melt-quenched amorphous InGaZnO4 (quench rate 3 K/ps), O atom (bonded to 1 Ga and 2 Zn; 3.36 Å from the defect) at an O vacancy (charge 0; the missing O was bonded to 1 In, 1 Ga and 1 Zn; nearest metals Ga at 1.5 Å, Zn at 1.8 Å, In at 1.8 Å, In at 3.4 Å and Zn at 3.4 Å); r2SCAN meta-GGA (remark: not checked against measurements; a learned potential made the glass; with the core hole its sign may differ); O 1s binding energy shift in the initial-state approximation, relative to the O mean in the pristine film: -0.45 eV; initial-state O 1s core-level binding energy shift relative to the same atom in the defect-free structure: -0.19 eV
amorphous InGaO_x (In/Ga = 3/1), O atom (bonded to 2 In and 1 Ga; 2.62 Å from the defect) at interstitial H (charge +1; as a hydroxyl; nearest metals In at 2.5 Å, In at 2.7 Å, In at 2.7 Å, In at 2.9 Å and In at 3.2 Å); r2SCAN meta-GGA (remark: not checked against measurements; a learned potential made the glass; without the cell's charged background, about 0.2 eV higher per unit of positive charge; with the core hole its sign may differ); O 1s binding energy shift in the initial-state approximation, relative to the O mean in the pristine film: 0.18 eV; initial-state O 1s core-level binding energy shift relative to the same atom in the defect-free structure: -0.03 eV
amorphous In-Ga-Zn oxide (In:Ga:Zn = 2:2:1), O atom (bonded to 3 In; 3.08 Å from the defect) at interstitial H (charge -1; as a hydroxyl; nearest metals Zn at 2.4 Å, Ga at 2.5 Å, In at 2.5 Å, In at 3.0 Å and Ga at 3.2 Å); r2SCAN meta-GGA (remark: not checked against measurements; a learned potential made the glass; it may ionize in a larger cell; metals trap two of the electrons, and in HSE06 such forms are almost never as stable as charge +1; without the cell's charged background, about 0.2 eV higher per unit of positive charge; with the core hole its sign may differ); O 1s binding energy shift in the initial-state approximation, relative to the O mean in the pristine film: 0.01 eV; initial-state O 1s core-level binding energy shift relative to the same atom in the defect-free structure: -0.10 eV
amorphous In-Ga-Zn oxide (In:Ga:Zn = 2:1:1), O atom (bonded to 1 In and 2 Ga; 3.88 Å from the defect) at interstitial H (charge -1; as H on metal; nearest metals In at 1.8 Å, In at 1.9 Å, Ga at 2.8 Å, In at 3.4 Å and Ga at 3.5 Å); r2SCAN meta-GGA (remark: not checked against measurements; a learned potential made the glass; usually not the lowest form at this charge; without the cell's charged background, about 0.2 eV higher per unit of positive charge; with the core hole its sign may differ); O 1s binding energy shift in the initial-state approximation, relative to the O mean in the pristine film: 0.17 eV; initial-state O 1s core-level binding energy shift relative to the same atom in the defect-free structure: -0.06 eV
amorphous In-Ga-Zn oxide (In:Ga:Zn = 5:1:6), O atom (bonded to 1 In, 1 Ga and 2 Zn; 3.54 Å from the defect) at an O vacancy holding one H (charge +1; as H on metal; the missing O was bonded to 2 In and 2 Zn; nearest metals Zn at 2.0 Å, In at 2.2 Å, Zn at 2.2 Å, In at 2.3 Å and Ga at 3.7 Å); r2SCAN meta-GGA (remark: not checked against measurements; a learned potential made the glass; without the cell's charged background, about 0.2 eV higher per unit of positive charge; with the core hole its sign may differ); O 1s binding energy shift in the initial-state approximation, relative to the O mean in the pristine film: 0.39 eV; initial-state O 1s core-level binding energy shift relative to the same atom in the defect-free structure: 0.07 eV
amorphous InGaO_x (In/Ga = 1/5), O atom (bonded to 3 Ga; 3.03 Å from the defect) at interstitial H (charge -1; as a hydroxyl; nearest metals Ga at 2.6 Å, Ga at 2.6 Å, Ga at 2.7 Å, Ga at 2.8 Å and Ga at 2.8 Å); r2SCAN meta-GGA (remark: not checked against measurements; a learned potential made the glass; metals trap two of the electrons, and in HSE06 such forms are almost never as stable as charge +1; includes a lasting rearrangement of the glass; without the cell's charged background, about 0.2 eV higher per unit of positive charge; with the core hole its sign may differ); O 1s binding energy shift in the initial-state approximation, relative to the O mean in the pristine film: -0.35 eV; initial-state O 1s core-level binding energy shift relative to the same atom in the defect-free structure: 0.00 eV
amorphous In-Ga-Zn oxide (In:Ga:Zn = 1:1:4), O atom (bonded to 1 Ga and 3 Zn; 3.12 Å from the defect) at an O vacancy holding one H (charge +1; as H on metal; the missing O was bonded to 1 In and 3 Zn; nearest metals Zn at 1.9 Å, Zn at 1.9 Å, Zn at 1.9 Å, In at 2.4 Å and Zn at 3.4 Å); r2SCAN meta-GGA (remark: not checked against measurements; a learned potential made the glass; without the cell's charged background, about 0.2 eV higher per unit of positive charge; with the core hole its sign may differ); O 1s binding energy shift in the initial-state approximation, relative to the O mean in the pristine film: -0.17 eV; initial-state O 1s core-level binding energy shift relative to the same atom in the defect-free structure: 0.13 eV
amorphous oxide with a metal composition of In:Ga:Zn = 4:2:3, O atom (bonded to 1 In and 1 Ga; 3.06 Å from the defect) at interstitial H (charge -1; as H on metal; nearest metals In at 1.8 Å, Zn at 1.8 Å, Ga at 2.8 Å, In at 2.9 Å and Zn at 3.0 Å); r2SCAN meta-GGA (remark: not checked against measurements; a learned potential made the glass; usually not the lowest form at this charge; without the cell's charged background, about 0.2 eV higher per unit of positive charge; with the core hole its sign may differ); O 1s binding energy shift in the initial-state approximation, relative to the O mean in the pristine film: -0.53 eV; initial-state O 1s core-level binding energy shift relative to the same atom in the defect-free structure: -0.01 eV
amorphous oxide with a metal composition of In:Ga:Zn = 2:1:2, O atom (of a hydroxyl; neighbours In at 2.21 Å (which has 6 O), In at 2.32 Å (6 O), In at 2.34 Å (5 O); H at 0.993 Å; 0.99 Å from the defect) at interstitial H (charge +1; as a hydroxyl; nearest metals In at 2.5 Å, Ga at 2.7 Å, In at 2.7 Å, In at 2.9 Å and Ga at 2.9 Å); r2SCAN meta-GGA (remark: not checked against measurements; a learned potential made the glass; without the cell's charged background, about 0.2 eV higher per unit of positive charge; with the core hole its sign may differ); O 1s binding energy shift in the initial-state approximation, relative to the O mean in the pristine film: 1.00 eV; initial-state O 1s core-level binding energy shift relative to the same atom in the defect-free structure: 0.93 eV
amorphous In2O3, O atom (bonded to 4 In; 3.45 Å from the defect) at an O vacancy (charge 0; the missing O was bonded to 3 In; nearest metals In at 1.8 Å, In at 1.8 Å, In at 2.5 Å, In at 3.4 Å and In at 3.7 Å); r2SCAN meta-GGA (remark: not checked against measurements; a learned potential made the glass; with the core hole its sign may differ); O 1s binding energy shift in the initial-state approximation, relative to the O mean in the pristine film: 0.49 eV; initial-state O 1s core-level binding energy shift relative to the same atom in the defect-free structure: 0.24 eV
amorphous oxide with a metal composition of In:Ga:Zn = 3:1:2, O atom (bonded to 3 In and 1 Zn; 2.62 Å from the defect) at an O vacancy (charge +2; the missing O was bonded to 2 In and 2 Zn; nearest metals Zn at 2.1 Å, In at 2.4 Å, In at 2.5 Å, Zn at 2.5 Å and In at 3.2 Å); r2SCAN meta-GGA (remark: not checked against measurements; a learned potential made the glass; without the cell's charged background, about 0.2 eV higher per unit of positive charge; with the core hole its sign may differ); O 1s binding energy shift in the initial-state approximation, relative to the O mean in the pristine film: 0.71 eV; initial-state O 1s core-level binding energy shift relative to the same atom in the defect-free structure: 0.60 eV
amorphous InZnO_x (In/Zn = 1/2), O atom (of a hydroxyl; neighbours Zn at 2.04 Å (which has 4 O), In at 2.17 Å (6 O), In at 2.24 Å (5 O); H at 0.979 Å; 0.98 Å from the defect) at interstitial H (charge +1; as a hydroxyl; nearest metals Zn at 2.5 Å, In at 2.5 Å, In at 2.7 Å, In at 2.7 Å and In at 2.8 Å); r2SCAN meta-GGA (remark: not checked against measurements; a learned potential made the glass; without the cell's charged background, about 0.2 eV higher per unit of positive charge; with the core hole its sign may differ); O 1s binding energy shift in the initial-state approximation, relative to the O mean in the pristine film: 0.94 eV; initial-state O 1s core-level binding energy shift relative to the same atom in the defect-free structure: 1.34 eV
amorphous oxide with a metal composition of In:Ga:Zn = 1:3:6, O atom (bonded to 2 In and 2 Zn; 3.08 Å from the defect) at an O vacancy (charge +2; the missing O was bonded to 2 In, 1 Ga and 1 Zn; nearest metals In at 2.0 Å, Zn at 2.2 Å, Ga at 2.3 Å, In at 2.7 Å and Zn at 3.3 Å); r2SCAN meta-GGA (remark: not checked against measurements; a learned potential made the glass; includes a lasting rearrangement of the glass; without the cell's charged background, about 0.2 eV higher per unit of positive charge; with the core hole its sign may differ); O 1s binding energy shift in the initial-state approximation, relative to the O mean in the pristine film: 0.41 eV; initial-state O 1s core-level binding energy shift relative to the same atom in the defect-free structure: 0.10 eV
Ga2O3 in the amorphous phase, O atom (bonded to 3 Ga; 2.66 Å from the defect) at an O vacancy (charge 0; the missing O was bonded to 3 Ga; nearest metals Ga at 1.5 Å, Ga at 1.7 Å, Ga at 2.0 Å, Ga at 2.8 Å and Ga at 3.1 Å); r2SCAN meta-GGA (remark: not checked against measurements; a learned potential made the glass; with the core hole its sign may differ); O 1s binding energy shift in the initial-state approximation, relative to the O mean in the pristine film: 0.29 eV; initial-state O 1s core-level binding energy shift relative to the same atom in the defect-free structure: 0.24 eV
amorphous oxide with a metal composition of In:Ga:Zn = 4:1:1, O atom (neighbours Zn at 1.94 Å (which has 5 O), In at 2.10 Å (6 O), In at 2.19 Å (6 O), In at 2.27 Å (6 O)), defect-free, quenched sample 4; r2SCAN meta-GGA (remark: not checked against measurements; a learned potential made the glass); O 1s binding energy shift in the initial-state approximation, relative to the O mean in the pristine film: -0.40 eV
amorphous In-Zn oxide (In:Zn = 1:3), O atom (bonded to 2 In and 2 Zn; 3.88 Å from the defect) at an O vacancy (charge +2; the missing O was bonded to 2 In and 2 Zn; nearest metals In at 2.2 Å, Zn at 2.5 Å, Zn at 2.5 Å, In at 2.7 Å and In at 3.2 Å); r2SCAN meta-GGA (remark: not checked against measurements; a learned potential made the glass; without the cell's charged background, about 0.2 eV higher per unit of positive charge; with the core hole its sign may differ); O 1s binding energy shift in the initial-state approximation, relative to the O mean in the pristine film: 0.30 eV; initial-state O 1s core-level binding energy shift relative to the same atom in the defect-free structure: -0.04 eV